Compound  Symmetry  Functional  Highest infrared-active longitudinal optical mode frequency [cm-1]
SrFe₂OS₂  No. 59  r²SCAN and HSE06  688